First-principles data

With r²SCAN+D3(BJ), we obtain for Ag4BrCl3 (P-43m) a computed band gap of 1.6 eV.
With SevenNet-l3i5 (machine-learned potential), we obtain for TiLiO2 (001) (I4_1/amd) (thickness t = 6.3 Å) a surface energy of 0.9 J/m².
Calculations on ZnMgO2 (10-10) (R-3m) (thickness t = 5.2 Å) with rev-vdW-DF2 yield an electron affinity of 3.6 eV.
Calculations on a (100)-oriented surface of lautite (CuAsS) (Pnma) (thickness t = 11.3 Å) with r²SCAN+SOC yield an ionization potential of 4.4 eV.
With DFT (PBEsol), we obtain for an In-on-Ti substitution in FeTiSr2O6 (P4/mmm) (substitution level 1/4) a substitution energy of 6.5 eV.
With r²SCAN+D3(BJ), we obtain for a sheet of MoSe2 (P21/m) (2 layers) an electron affinity of 5.3 eV.
With DFT (PBEsol), we obtain for MoWTaP3 (Amm2) a lowest optical phonon at the zone centre (negative if imaginary) of 86.55 cm⁻¹.
With DFT (PBE), we obtain for Mg3As2 (C2/m) a highest zone-centre vibration of the computed cell of 337.0 cm⁻¹.